DFT results

MgScAlTe4 in I-4, +1% uniaxial strain along [110] by r2SCAN -> volume per atom 35.0 Å^3/atom
SmCrTeO6 in P-31c by PBE+U -> volume per atom 13.2 Å^3/atom
Sr3Nb2O8 in R-3m by PBEsol -> volume per atom 15.5 Å^3/atom
SrGa2 in P6/mmm, +4.5% uniaxial strain along [1-100] by r2SCAN -> volume per atom 26.4 Å^3/atom
Zn2CuGaSe4 in Amm2 by MACE-MPA-0 (machine-learned potential) -> volume per atom 23.3 Å^3/atom
AuGaSSe in P3m1 by r2SCAN+D3(BJ) -> volume per atom 22.4 Å^3/atom
In3GaPSb3 in Pm by r2SCAN -> volume per atom 31.0 Å^3/atom
Zr6PdBi2 in P-62m by SevenNet-0 (machine-learned potential) -> volume per atom 23.1 Å^3/atom